{"formula": "CdHg3Zn4Te8", "sg": "No. 25", "case": "neutral point defect V_{Zn} (site 1 of 3), 32-atom supercell, referenced to the pure elements", "xc": "r²SCAN", "formation energy E_f [eV]": 2.33}
{"formula": "(100) Ag2CuSnSe4 surface", "sg": "No. 82", "case": "t_film = 5.9 Å", "xc": "GAM", "remark": "doubtful: it includes the strain energy of another functional's geometry", "surface formation energy [J/m²]": 0.32}
{"formula": "Hf4VS8Se2", "sg": "No. 8", "case": "two-dimensional crystal, thickness 1 layer", "xc": "HISS", "remark": "doubtful: the reference from which the result counts may be unsound", "electron affinity (EA) [eV]": 5.58}
{"formula": "(10-10) Mg2Au4CuSn surface", "sg": "No. 166", "case": "t_film = 6.6 Å", "xc": "vdW-DF2", "work function Φ [eV]": 4.54}
{"formula": "Ca3IrAl3Si2", "sg": "No. 189", "xc": "HSE06", "remark": "doubtful: it includes the strain energy of another functional's geometry", "formation energy [eV/atom]": -0.58}
{"formula": "Pt3NiAl5", "sg": "P3m1", "case": "(11-20) surface, 4.1 Å film", "xc": "r²SCAN", "remark": "doubtful", "density of states within about 0.2 eV of the Fermi energy [states/eV per atom]": 0.550}
{"formula": "Ba2NH", "sg": "R3m", "xc": "DD-PBE0", "calculated widest gap in the density of states around E_F [eV]": 2.351, "calculated energy gap between occupied and unoccupied states [eV]": 2.351}
{"formula": "(100) Ta7Mo surface", "sg": "No. 139", "case": "t_film = 4.6 Å", "xc": "HSE06", "work function Φ [eV]": 4.66}
{"formula": "MnFe3PtPd", "case": "(110) thin film, ≈8-Å-thick layer with the outermost Mn substituted by Cr, indices in the ordered crystal's lattice basis", "xc": "PBEsol", "remark": "doubtful", "density of states within about 0.2 eV of the Fermi energy [states/eV per atom]": 0.951, "spin polarisation near the Fermi level [%]": -37.53, "largest local magnetic moment (spin contribution) [Bohr magnetons]": 2.906}
{"formula": "TaNbC", "sg": "P3m1", "case": "V substituting for Nb, 11.1% V", "xc": "PBEsol+DMFT", "largest long-lived d-shell local moment in the paramagnetic state [Bohr magnetons]": 0.132, "largest instantaneous d-shell moment m_inst [Bohr magnetons]": 1.798}
{"formula": "GdTaO4", "sg": "P2/c", "case": "Mo substituting for Ta, 25% Mo", "xc": "LDA+U", "calculated widest gap in the density of states around E_F [eV]": 1.514, "calculated energy gap between occupied and unoccupied states [eV]": 1.261}
{"formula": "Sc4Sb3Se", "sg": "Pmm2", "xc": "r²SCAN", "density of states within about 0.4 eV of the Fermi energy [states/eV per atom]": 0.376}
{"formula": "CaMgAuIn", "sg": "Cmc21", "case": "(010) surface, 15.6 Å film", "xc": "r²SCAN", "density of states within about 0.2 eV of the Fermi energy [states/eV per atom]": 0.420}
{"formula": "CsK2Br3", "sg": "P-3m1", "case": "Se substituting for Br (next to 6 K), 1 in 12", "xc": "HSE06", "calculated widest gap in the density of states around E_F [eV]": 2.554, "calculated energy gap between occupied and unoccupied states [eV]": 1.692, "total spin moment per cell [Bohr magnetons]": 1}
{"formula": "(11-20) In4AlP4Sb surface", "sg": "No. 8", "case": "t_film = 8.4 Å", "xc": "sX-LDA", "calculated direct band gap [eV]": 1.452}
{"formula": "(100) CrFeCo2 surface", "sg": "No. 119", "case": "t_film = 5.2 Å", "xc": "PBEsol+DMFT", "largest long-lived d-shell local moment in the paramagnetic state [Bohr magnetons]": 3.389, "largest instantaneous d-shell moment m_inst [Bohr magnetons]": 3.704}
{"formula": "Fe5PtPd4", "sg": "No. 123", "xc": "EV93", "density of states within about 0.4 eV of the Fermi energy [states/eV per atom]": 0.669, "spin polarisation near the Fermi level [%]": -58.19, "largest local magnetic moment (spin contribution) [Bohr magnetons]": 2.991}
{"formula": "La3CuGeS7", "sg": "No. 173", "case": "point defect Bi_{S} (site 2 of 3), 1 of 14 replaced", "xc": "r2SCAN+D3(BJ)-ATM", "ΔE_sub [eV]": 4.46}
{"formula": "corundum-type divanadium trioxide", "sg": "No. 167", "case": "point defect Mg_{V}, doped with 25% magnesium", "xc": "r²SCAN", "density of states within about 0.4 eV of the Fermi energy [states/eV per atom]": 0.460, "spin polarisation near the Fermi level [%]": 99.98, "total spin moment per cell [Bohr magnetons]": 5, "largest local magnetic moment (spin contribution) [Bohr magnetons]": 1.444}
{"formula": "CdHg2Te3", "sg": "No. 6", "case": "point defect Tl_{Hg} (site 3 of 4), 1 of 8 replaced", "xc": "HSE06", "remark": "doubtful: it includes the strain energy of another functional's geometry", "ΔE_sub [eV]": 0.71}
{"formula": "TaVO5", "sg": "No. 62", "case": "point defect C_{O} (site 3 of 4), 1 of 20 replaced", "xc": "HSE06", "calculated widest gap in the density of states around E_F [eV]": 2.366, "calculated energy gap between occupied and unoccupied states [eV]": 2.366, "total spin moment per cell [Bohr magnetons]": 2}
{"formula": "TiNbMoCo", "sg": "No. 216", "xc": "LDA", "remark": "doubtful", "largest local magnetic moment (spin contribution) [Bohr magnetons]": 0.001}
{"formula": "TiMo6Al", "sg": "C2/m", "case": "neutral Mo vacancy (next to 1 Al, 10 Mo and 3 Ti), 24-atom cell, from the pure elements", "xc": "AM05", "remark": "doubtful: it includes the strain energy of another functional's geometry", "formation energy E_f [eV]": 3.98}
{"formula": "(110) MgY2Sc surface", "sg": "No. 99", "case": "t_film = 12.4 Å", "xc": "r²SCAN", "calculated band-gap energy [eV]": 0.00}
{"formula": "Ir2RhGa4", "sg": "I4/mmm", "xc": "vdW-DF2", "density of states within about 0.4 eV of the Fermi energy [states/eV per atom]": 0.441}
{"formula": "La2Pd4InGe3", "sg": "No. 115", "case": "neutral point defect V_{Pd} (site 2 of 3), 30-atom supercell, referenced to the pure elements", "xc": "r²SCAN", "formation energy E_f [eV]": 1.72}
{"formula": "BeCdZn2S4", "sg": "Cm", "case": "Cl substituting for S (site 1 of 8), 1 in 16", "xc": "TM", "remark": "doubtful: the moment doesn't fit the electron count, so bands are partly filled on this k-mesh", "total spin moment per cell [Bohr magnetons]": 0.778, "largest local magnetic moment (spin contribution) [Bohr magnetons]": 0.084}
{"formula": "HfSnS4", "sg": "No. 26", "xc": "HSE06+D3", "a-axis lattice constant [Å]": 3.622, "b-axis length [Å]": 6.352, "lattice parameter c [Å]": 12.20, "density [g/cm^3]": 5.034, "average nearest-neighbor distance ⟨d_NN⟩ [Å]": 2.533, "average interlayer spacing [Å]": 6.101}
{"formula": "TiW6", "sg": "R-3", "case": "(11-20) surface, 5.9 Å film", "xc": "r²SCAN", "density of states within about 0.2 eV of the Fermi energy [states/eV per atom]": 1.044}
{"formula": "BaSn2Te3", "sg": "P-1", "case": "(010) surface, 14.0 Å film", "xc": "PET-OMAD-S (machine-learned potential)", "surface formation energy [J/m²]": 0.28}
{"formula": "La6Mn2InGaS14", "sg": "No. 143", "xc": "TASK", "remark": "not the ground state", "calculated band-gap energy [eV]": 2.53}
{"formula": "YNiP2", "sg": "No. 119", "xc": "PBEsol", "average volume per atom [Å³ per atom]": 16.1}